| Compound | Symmetry | System | Functional | Remark | Result |
|---|---|---|---|---|---|
| gas-phase dissociative ionization e⁻ + AlHMe → AlMe⁺ + H + 2 e⁻ | - | - | ωB97M-V//ωB97X-D3(BJ) | not checked against measurements | thermochemical threshold Eth(0 K) 9.57 eV |
| Rh | - | Co on a lattice site | RPBE | the same calculation in PBEsol missed its lab check | Ω_rel -2.2 Å³; dE_f/dε for biaxial strain in the (111) plane, tension positive 48 meV/%; strain derivative of the defect formation energy under uniaxial tension along [100] 13 meV/% |
| Ga₂O₃ (amorphous) | - | Ga atom (with a share of the trapped electrons; neighbours O at 1.84, 1.89 and 1.93 Å; nearest metal Ga at 2.49 Å; 1.61 Å from the defect) at an O vacancy (charge 0; the missing O was bonded to 3 Ga; nearest metals Ga at 1.6 Å, Ga at 1.6 Å, Ga at 3.0 Å, Ga at 3.1 Å and Ga at 3.8 Å) | r2SCAN meta-GGA | a learned potential made the glass | Δns in the atomic sphere relative to the same atom without the defect 0.12 |
| amorphous HfOF2 | - | reaction Hf* + 4 F* + 3 HBr(g) → Hf vacancy + HfFBr3(g) + 3 HF(g) at a top Hf atom (originally bonded to 6 F), 1.39 nm² cell | r²SCAN+rVV10 | this method missed its lab check on which materials etch; one site of one small amorphous model | energy of the overall reaction per atom removed 3.51 eV |
| (118)[11̄0] symmetric tilt GB in C11b-structure WSi₂ | - | - | r2SCAN meta-GGA | - | minimum Si–Si separation 2.39 Å; shortest Si–W interatomic distance 2.37 Å; minimum W–W separation 3.09 Å |
| monoclinic P21/c Hf₀.₅Zr₀.₅O₂ doped with 9.38% Ge on the cation sites | - | no applied stress, one SQS realization with cell contents Zr₁₅Hf₁₄Ge₃O₆₄ | r2SCAN meta-GGA | not checked against measurements | smallest of the three pseudocubic lattice parameters 5.106 Å; intermediate axis length of the pseudocubic unit cell 5.121 Å; pseudocubic long-axis length 5.365 Å |
| a-InGaO (In:Ga = 1:1) | - | In atom (neighbours O at 2.10, 2.12, 2.23, 2.23, 2.24, 2.40 and 2.60 Å; nearest metal Ga at 3.00 Å; 4.77 Å from the defect) at an O vacancy (charge +1; the missing O was bonded to 3 In and 1 Ga; nearest metals Ga at 2.1 Å, In at 2.1 Å, In at 2.3 Å, In at 2.5 Å and Ga at 3.3 Å) | HSE06 on r²SCAN geometries | a learned potential made the glass; this form is never the stable one in HSE06 | s-orbital spin population in the atom's PAW sphere 0.004 electrons; atomic p spin population (PAW sphere) 0.002 electrons; d-orbital spin population in the atom's PAW sphere 0.000 electrons |
| cubic RuAl | #221 | Ni dopant on a Ru site, element-rich limits at μi = μi(pure element) or where a vacancy formation energy reaches zero, other compounds neglected | PBEsol on r²SCAN geometries | not checked against measurements | dissolution energy of Ni from bulk Ni (Ru-rich) -0.32 eV; dissolution energy of Ni from bulk Ni (Al-rich) -1.57 eV |
| a-InGaO (In:Ga = 3:1) | - | O atom (bonded to 4 In; 3.71 Å from the defect) at an O vacancy (charge +2; the missing O was bonded to 4 In; nearest metals In at 2.4 Å, In at 2.5 Å, In at 2.6 Å, In at 3.1 Å and In at 3.2 Å) | r2SCAN meta-GGA | such values missed their lab check; a learned potential made the glass; includes a lasting rearrangement of the glass | oxygen-17 quadrupolar coupling C_Q -3.92 MHz; asymmetry parameter of the nuclear quadrupole interaction 0.62 |
| LaF₃(0001) surface | - | reaction La(HCOO)2* + F* + HCOOH(g) → La(HCOO)3* + HF(g) at a top La atom (originally bonded to 9 F), 1.33 nm² surface cell | rev-vdW-DF2//r²SCAN+rVV10 | not checked against measurements | ligand-uptake reaction energy 0.04 eV |
| Ru(C₂H₅)Cl₃(ads) → RuCl₃(ads) + C₂H₅(ads) on Ru(0001) | - | - | harmonic transition-state theory on rev-vdW-DF2 | this method missed its lab check on barriers; further bonds break past the saddle | decadic logarithm of the forward rate coefficient in s⁻¹ at 200 °C 7.7; decadic logarithm of the forward rate coefficient in s⁻¹ at 300 °C 8.7; decadic logarithm of the forward rate coefficient in s⁻¹ at 400 °C 9.3; log10(k_rev/s⁻¹) at 300 °C, per site at unit coverages 9.4 |
| orthorhombic TiSi₂ | #70 | brittle cleavage parallel to the (010) crystallographic plane, C54 phase, b < a < c, cleaved at the 1.20 Å interlayer spacing, both surfaces terminated by Ti and Si | r2SCAN meta-GGA | - | unrelaxed E_sep (opening δ = 0.15 Å) 0.128 J/m^2; unrelaxed E_sep (opening δ = 0.3 Å) 0.450 J/m^2; unrelaxed E_sep (opening δ = 0.45 Å) 0.881 J/m^2; unrelaxed E_sep (opening δ = 0.6 Å) 1.362 J/m^2; unrelaxed E_sep (opening δ = 0.8 Å) 2.010 J/m^2; unrelaxed E_sep (opening δ = 1.05 Å) 2.740 J/m^2 |